First-principles data

LaRhPdGe2 (space group No. 129), (111) slab by DFT (r2SCAN) => surface energy 1.29 J/m2
Tl3S2 (space group No. 6), (11-2) slab by r2SCAN+rVV10 => surface energy 0.36 J/m2
cubic Laves phase NaPt2, (311) slab by DFT (r2SCAN) => surface energy 1.43 J/m2
Bi2CoFeO6 (space group No. 8), (111) slab by DFT (r2SCAN) (remark: may be polar) => surface energy 0.85 J/m2
Ni4Au2Si7 (space group No. 12), (010) slab, spin-unpolarized by DFT (r2SCAN) => surface energy 1.47 J/m2
Hg2Ge2As3P (space group No. 5), (110) slab by DFT (r2SCAN) => surface energy 0.53 J/m2
Fe13Ge2 (space group P-1), (023) surface by DFT (r2SCAN) => surface energy 2.17 J/m2
BeGeN2 (space group Pna21), (110) surface by DFT (r2SCAN) (remark: may be polar) => surface energy 2.24 J/m2